Computed values

compound & system & theory & remark & average bulk-based EA of the two surfaces [eV] \\
\hline
freestanding HfO$_{2}$ membrane with (010) faces and 4 cation layers, derived from the antipolar orthorhombic Pbca polymorph & 10.0 x 5.2 x 5.0 Å reference cell for hkl, uncovered surfaces & one-shot HSE06 on r2SCAN+rVV10 orbitals and geometries & not checked against measurements; it may have no barrier to the lower form; only metastable; the k-mesh can miss a band edge & 3.80 \\
free-standing ZrO$_{2}$ slab (parent phase: tetragonal P42/nmc, orientation: (100), cation layers: 12) & 3.6 x 3.6 x 5.2 Å reference cell for hkl, uncovered surfaces & one-shot HSE06 on r2SCAN+rVV10 orbitals and geometries & not checked against measurements; the k-mesh can miss a band edge & 1.15 \\
freestanding Hf$_{0.5}$Zr$_{0.5}$O$_{2}$ membrane with (100) faces and 6 cation layers, derived from the antipolar orthorhombic Pbca polymorph & Miller indices referred to a 10.0 × 5.2 × 5.1 Å cell, alternating Hf and Zr planes, 2 O each replaced by 2 F per surface per 27 Å² cell & one-shot HSE06 on r2SCAN+rVV10 orbitals and geometries & not checked against measurements; the k-mesh can miss a band edge & 3.02 \\
a free-standing (100) film of 6 cation layers cut from brookite (Pbca) TiO2 & indexed on a 9.2 × 5.4 × 5.1 Å cell, bare & one-shot HSE06 on r2SCAN+rVV10 orbitals and geometries & not checked against measurements; one-shot gaps come out too wide in this compound; the k-mesh can miss a band edge & 4.47 \\
freestanding (101)-oriented rutile SnO$_{2}$ (P42/mnm) film 6 cation layers thick & after adsorption of 1 HF per 27 Å² on each of the two surfaces & one-shot HSE06 on r2SCAN+rVV10 orbitals and geometries & not checked against measurements; sensitive to the arrangement of H; a one-shot gap may be too wide; the k-mesh can miss a band edge & 6.41 \\
free-standing fluorite (Fm-3m) CeO$_{2}$(110) slab with 8 cation layers & surface oxygen replaced by fluorine (2 F per O), 1 O exchanged per side per 42 Å² & r2SCAN+rVV10 & not checked against measurements; the k-mesh can miss a band edge & 5.65 \\